Within rev-vdW-DF2, the band of the O-H stretch of OH bonded to Si (one mode per cell) at the reacting site after the step O-H* + SiMe3(NMe2) → O-SiMe3* + HNMe2 on (101)-oriented alpha-cristobalite SiO₂ with 4.9 Q3 Si-OH surface sites per nm² (1.6 nm² cell) (remark: such values missed their lab check in r2SCAN+rVV10; the product may have lower forms) is found to have a harmonic normal-mode frequency of 3687 cm⁻¹.